[r2SCAN] orthorhombic HfTe₅ (hafnium pentatelluride) [No. 63]: formation enthalpy = -0.5 eV atom⁻¹
[r²SCAN+rVV10] tetragonal zirconium tin telluride (ZrSnTe) [No. 129]: formation enthalpy = -0.8 eV atom⁻¹
[r2SCAN] ZrTa63N64 [Fm-3m], no spin: formation enthalpy = -1.0 eV atom⁻¹
[r²SCAN0] triclinic B16 Cr1 O48 Sr7 Zr8 [No. 2]: formation enthalpy = -3.2 eV atom⁻¹
[r2SCAN] cubic BaPdGa intermetallic [No. 198]: formation enthalpy = -0.7 eV atom⁻¹
[r²SCAN+rVV10] rhombohedral Al4C3 [R-3m]: formation enthalpy = -0.2 eV atom⁻¹; vs lab value: formation enthalpy -209 kJ/mol (298 K)
[r2SCAN] monoclinic nickel palladium silicide (NiPd₃Si₄) [No. 11]: formation enthalpy = -0.5 eV atom⁻¹
[r2SCAN] La2Ni2Au [Cmmm]: formation enthalpy = -0.5 eV atom⁻¹